Within DFT-PBEsol, a (1 0 0)-oriented surface of SrGaAlSe4 (#125) (7.7 Å film) is found to have an electron affinity of 3.75 eV. Within DFT (LDA), a sheet of Ge2Sb2Se5 (#164) (2 layers) is found to have an electron affinity of 4.98 eV.